DFT results

According to DFT (r2SCAN), the orthorhombic antipolar polymorph of HfO₂ with Pbca symmetry (polar-phase (001) in-plane lattice, ε_∥ = +2%, this phase in its lowest-energy epitaxial orientation) (remark: not checked against measurements) has an energy above the polar Pca2_1 film of -20.2 meV per formula unit.